Calculated properties

formula	system	functional	lowest Hirshfeld spin population (N$_α$ − N$_β$) on one F atom	maximum Hirshfeld spin population on a single F atom
gaseous Ta(iPr)F4⁻	doublet, anion of: tetrafluoro(isopropyl)tantalum	ωB97X-D3(BJ)	0.02	0.04